Computed values

When the (010) surface of brookite TiO2 [Pbca] (9.2 Å film) is calculated with r2SCAN, the IP is 8.28 eV. When TiO2 (anatase, I41/amd) is measured, the ionisation energy is 7.3 eV (valence band maximum relative to vacuum).

We ran HSEsol on the HgCdSSe(11-20) surface [R3m] (8.5 Å thick layer) and found that its IP is 6.24 eV.

When the chalcopyrite-type NaPN2(110) surface (7.0 Å thick layer) is calculated with r2SCAN, the IP is 5.43 eV.

When the TiSiC2(11-20) surface [P3m1] (9.7 Å thick layer) is calculated with RPBE, the IP is 4.07 eV.